{"compound": "BaSn6Bi2 intermetallic", "space_group": "C2/m", "method": "r2SCAN+rVV10", "elastic constant (C44) [GPa]": 14.1, "elastic constant (C55) [GPa]": 13.7, "elastic constant (C66) [GPa]": 18.7, "elastic constant (C15) [GPa]": 12.2, "elastic constant (C25) [GPa]": 3.2, "elastic constant (C35) [GPa]": -4.5}
{"compound": "Sr3In(BO3)3", "space_group": "R-3", "method": "r2SCAN meta-GGA", "elastic constant (C15) [GPa]": 10.9}
{"compound": "Rb2CdP2O7", "space_group": "P2_1/c", "method": "r2SCAN meta-GGA", "elastic constant (C11) [GPa]": 85.4, "elastic constant (C12) [GPa]": 31.2, "elastic constant (C13) [GPa]": 21.4, "elastic constant (C22) [GPa]": 62.0, "elastic constant (C23) [GPa]": 19.2, "elastic constant (C33) [GPa]": 46.0}
{"compound": "CaScAgAu", "space_group": "P4mm", "method": "r2SCAN meta-GGA", "elastic constant (C11) [GPa]": 95.1, "elastic constant (C12) [GPa]": 54.9, "elastic constant (C13) [GPa]": 48.0, "elastic constant (C33) [GPa]": 99.0, "elastic constant (C44) [GPa]": 25.0, "elastic constant (C66) [GPa]": 31.8}
{"compound": "Y8NiSe3S4", "space_group": "R-3m", "method": "r2SCAN meta-GGA", "elastic constant (C11) [GPa]": 139, "elastic constant (C12) [GPa]": 42.9, "elastic constant (C13) [GPa]": 58.2, "elastic constant (C33) [GPa]": 128, "elastic constant (C44) [GPa]": 65.0, "elastic constant (C14) [GPa]": -20.5}
{"compound": "La4Y11S22", "space_group": "C2/m", "method": "r2SCAN meta-GGA", "elastic constant (C11) [GPa]": 117, "elastic constant (C12) [GPa]": 42.0, "elastic constant (C13) [GPa]": 51.0, "elastic constant (C22) [GPa]": 134, "elastic constant (C23) [GPa]": 50.3, "elastic constant (C33) [GPa]": 137}
{"compound": "TlAlMo2O8", "space_group": "P-3m1", "method": "r2SCAN meta-GGA", "elastic constant (C11) [GPa]": 135, "elastic constant (C12) [GPa]": 59.8, "elastic constant (C13) [GPa]": 19.6, "elastic constant (C33) [GPa]": 38.2, "elastic constant (C44) [GPa]": 22.4, "elastic constant (C14) [GPa]": 0.2}
{"compound": "ZnGa6Sn", "space_group": "P-1", "method": "r2SCAN meta-GGA", "elastic constant (C11) [GPa]": 112, "elastic constant (C12) [GPa]": 36.5, "elastic constant (C13) [GPa]": 52.2, "elastic constant (C22) [GPa]": 96.4, "elastic constant (C23) [GPa]": 42.2, "elastic constant (C33) [GPa]": 72.4}
{"compound": "LaYAl4 intermetallic", "space_group": "F-43m", "method": "r2SCAN meta-GGA", "elastic constant (C11) [GPa]": 155, "elastic constant (C12) [GPa]": 35.5, "elastic constant (C44) [GPa]": 46.1}
{"compound": "Cu2ZrTe2Se", "space_group": "C2/m", "method": "r2SCAN meta-GGA", "elastic constant (C44) [GPa]": 19.6, "elastic constant (C55) [GPa]": 24.4, "elastic constant (C66) [GPa]": 19.4, "elastic constant (C15) [GPa]": 10.7, "elastic constant (C25) [GPa]": 5.5, "elastic constant (C35) [GPa]": 6.9}
{"compound": "thorium oxide (ThO2)", "space_group": "Pnma", "method": "r2SCAN meta-GGA", "elastic constant (C11) [GPa]": 321, "elastic constant (C12) [GPa]": 99.1, "elastic constant (C13) [GPa]": 124, "elastic constant (C22) [GPa]": 268, "elastic constant (C23) [GPa]": 115, "elastic constant (C33) [GPa]": 268}
{"compound": "Ti2TeSe3", "space_group": "C2/m", "method": "r2SCAN+rVV10", "elastic constant (C11) [GPa]": 39.8, "elastic constant (C12) [GPa]": 11.8, "elastic constant (C13) [GPa]": 23.1, "elastic constant (C22) [GPa]": 101, "elastic constant (C23) [GPa]": 26.3, "elastic constant (C33) [GPa]": 74.3}
{"compound": "Sr4Ir2Zn3 intermetallic", "space_group": "C2/m", "method": "r2SCAN meta-GGA", "elastic constant (C11) [GPa]": 61.1, "elastic constant (C12) [GPa]": 33.6, "elastic constant (C13) [GPa]": 19.9, "elastic constant (C22) [GPa]": 80.1, "elastic constant (C23) [GPa]": 19.8, "elastic constant (C33) [GPa]": 47.8}
{"compound": "C2H5IN6PbS", "space_group": "P2_1/c", "method": "r2SCAN+rVV10", "elastic constant (C11) [GPa]": 42.5, "elastic constant (C12) [GPa]": 16.4, "elastic constant (C13) [GPa]": 17.0, "elastic constant (C22) [GPa]": 43.8, "elastic constant (C23) [GPa]": 7.0, "elastic constant (C33) [GPa]": 34.5}
{"compound": "Sc2Se3", "space_group": "R-3m", "method": "r2SCAN+rVV10", "remark": "elastically unstable", "elastic constant (C11) [GPa]": 99.4, "elastic constant (C12) [GPa]": 24.1, "elastic constant (C13) [GPa]": 8.2, "elastic constant (C33) [GPa]": 34.6, "elastic constant (C44) [GPa]": -5.8, "elastic constant (C14) [GPa]": -0.2}
{"compound": "gadolinium platinum fluoride (GdPtF7)", "space_group": "P2_1/c", "method": "r2SCAN meta-GGA", "elastic constant (C46) [GPa]": -20.5}
{"compound": "Mg2ZrN2", "space_group": "P-3m1", "method": "r2SCAN+rVV10", "elastic constant (C11) [GPa]": 313, "elastic constant (C12) [GPa]": 66.1, "elastic constant (C13) [GPa]": 31.0, "elastic constant (C33) [GPa]": 226, "elastic constant (C44) [GPa]": 23.5, "elastic constant (C14) [GPa]": -11.6}
{"compound": "MnAlCrO4 spinel", "space_group": "Imma", "method": "r2SCAN+U", "elastic constant (C44) [GPa]": 103, "elastic constant (C55) [GPa]": 110, "elastic constant (C66) [GPa]": 51.4}
{"compound": "Fe(C3H6O)2(SCN)2", "space_group": "P-1", "method": "r2SCAN+rVV10", "elastic constant (C44) [GPa]": 3.4, "elastic constant (C55) [GPa]": 5.4, "elastic constant (C66) [GPa]": 4.2, "elastic constant (C14) [GPa]": 0.9, "elastic constant (C15) [GPa]": -2.1, "elastic constant (C16) [GPa]": -2.4}
{"compound": "ordered Mg0.5Zn0.5Ru", "space_group": "P4mm", "method": "r2SCAN meta-GGA", "elastic constant (C11) [GPa]": 265, "elastic constant (C12) [GPa]": 71.0, "elastic constant (C13) [GPa]": 115, "elastic constant (C33) [GPa]": 131, "elastic constant (C44) [GPa]": 133, "elastic constant (C66) [GPa]": 115}
{"compound": "Sc2In3 intermetallic", "space_group": "P4/m", "method": "r2SCAN meta-GGA", "elastic constant (C16) [GPa]": -2.0}
{"compound": "high-temperature BaSiO3", "method": "r2SCAN meta-GGA", "elastic constant (C44) [GPa]": 20.0, "elastic constant (C55) [GPa]": 29.7, "elastic constant (C66) [GPa]": 47.5}
{"compound": "tantalum palladium telluride (TaPdTe5)", "space_group": "Cmcm", "method": "r2SCAN+rVV10", "elastic constant (C11) [GPa]": 101, "elastic constant (C12) [GPa]": 7.9, "elastic constant (C13) [GPa]": 29.5, "elastic constant (C22) [GPa]": 36.2, "elastic constant (C23) [GPa]": 16.0, "elastic constant (C33) [GPa]": 120}
{"compound": "Fe2Pd7Pt2", "space_group": "P-1", "method": "r2SCAN meta-GGA", "elastic constant (C45) [GPa]": -9.4, "elastic constant (C46) [GPa]": -8.9, "elastic constant (C56) [GPa]": -8.3}